## anatase titanium dioxide, N atom occupying an O lattice site, net spin 1 μB at charge 0 and 0 μB at charge -1
r2SCAN + one-dimensional multiphonon theory with HSE06 coupling results
remark: one charge is never the lowest (negative U); other routes probably dominate; depends on where the coupling is taken; such values missed their lab check badly, and real capture can be far faster
direct multiphonon capture cross-section at 300 K (electron capture at charge 0): 1.4e-18 cm²

## 4H-silicon carbide, C–O complex (C$_\text{i}$–O$_\text{i}$), net spin 1 μB at charge -1 and 0 μB at charge -2
HSE06 + one-dimensional multiphonon theory results
remark: such values missed their lab check badly, and real capture can be far faster
direct multiphonon capture cross-section at 300 K (electron capture at charge -1): 2.4e-19 cm²
direct multiphonon capture cross-section at 150 K (electron capture at charge -1): 4.2e-22 cm²
direct multiphonon capture cross-section at 450 K (electron capture at charge -1): 3.2e-18 cm²
direct multiphonon capture coefficient at 300 K (electron capture at charge -1): 4.7e-12 cm³/s
activation energy of the capture cross-section near 300 K (electron capture at charge -1): 0.19 eV

## tetragonal strontium titanate, Cu atom occupying a Ti lattice site, net spin 0 μB at charge +1 and 1 μB at charge 0
r2SCAN + one-dimensional multiphonon theory with HSE06 coupling results
remark: depends on the cell's size; may include a distortion of the host itself; other routes probably dominate; such values missed their lab check badly, and real capture can be far faster
direct multiphonon capture cross-section at 300 K (electron capture at charge +1): 7.9e-19 cm²

## alpha-quartz silica, Mg–P complex (Mg$_\text{Si}$–P$_\text{Si}$), net spin 0 μB at charge +1 and 1 μB at charge 0, in a metastable form at charge 0
HISS + one-dimensional multiphonon theory with HSE06 coupling results
remark: it has rearranged away from the named sites; a lower electronic state was found; one vibration describes it poorly; from an extrapolated curve; other routes probably dominate; such values missed their lab check badly, and real capture can be far faster
direct multiphonon capture cross-section at 300 K (electron capture at charge +1): 6.7e-15 cm²

## diamond cubic silicon, Au–B complex (Au$_\text{Si}$–B$_\text{Si}$), net spin 1 μB at charge +1 and 2 μB at charge 0
DD-r2SCAN + one-dimensional multiphonon theory with HSE06 coupling results
remark: the spin is unsure; from an extrapolated curve; such values missed their lab check badly, and real capture can be far faster
direct multiphonon capture cross-section at 300 K (hole capture at charge 0): 1.8e-15 cm²

## hexagonal gallium nitride, Ge–Li complex (Ge$_\text{Ga}$–Li$_\text{Ga}$), net spin 2 μB at charge +1 and 1 μB at charge 0
HSE06 + one-dimensional multiphonon theory results
remark: the carrier changes its orbital on the way; from an extrapolated curve; such values missed their lab check badly, and real capture can be far faster
direct multiphonon capture cross-section at 300 K (hole capture at charge 0): 3.6e-16 cm²
direct multiphonon capture cross-section at 150 K (hole capture at charge 0): 3.4e-16 cm²
direct multiphonon capture cross-section at 450 K (hole capture at charge 0): 4e-16 cm²
direct multiphonon capture coefficient at 300 K (hole capture at charge 0): 3.7e-09 cm³/s
activation energy of the capture cross-section near 300 K (hole capture at charge 0): 0.01 eV

## IGZO (InGaZnO$_{4}$) (P2/m), Ga–W complex (Ga$_\text{Zn}$–W$_\text{In}$), with its cations ordered, on the In site with 6 O neighbours at a mean 2.19 Å, net spin 1 μB at charge +3 and 2 μB at charge +2
HISS + one-dimensional multiphonon theory with HSE06 coupling results
remark: the pair isn't bound at some charges; the carrier changes its orbital on the way; from an extrapolated curve; near or past the s-wave limit, so it only shows fast capture; such values missed their lab check badly, and real capture can be far faster
direct multiphonon capture cross-section at 300 K (electron capture at charge +3): 4.6e-13 cm²

## wurtzite AlN (P63mc), Mg on Al's site next to a vacancy of Al, net spin 2 μB at charge +2 and 1 μB at charge +1, in a metastable form at charge +1
DD-r2SCAN + one-dimensional multiphonon theory with HSE06 coupling results
remark: the same atoms are lower as another defect; one charge is never the lowest (negative U); from an extrapolated curve; such values missed their lab check badly, and real capture can be far faster
direct multiphonon capture cross-section at 300 K (hole capture at charge +1): 1.4e-18 cm²